{"formula": "La₃NiPd", "sg": "P2₁/m, #11", "xc": "DFT-r2SCAN", "product of resistivity and electron mean free path along the least favourable axis [×10⁻¹⁶ Ω m²]": 34.7}
{"formula": "LaSc5Ir4", "sg": "P4/mmm", "xc": "DFT-r2SCAN", "product of resistivity and electron mean free path along the least favourable axis [×10⁻¹⁶ Ω m²]": 101}
{"formula": "TiCrAlC", "sg": "P3̄m1, #164", "xc": "DFT-r2SCAN", "product of resistivity and electron mean free path along the least favourable axis [×10⁻¹⁶ Ω m²]": 82.7}
{"formula": "Ni₁₅Cu₄Ge", "sg": "P4/mmm, #123", "xc": "DFT-r2SCAN", "product of resistivity and electron mean free path along the least favourable axis [×10⁻¹⁶ Ω m²]": 15.4, "degree of spin polarization of the current [%]": 45}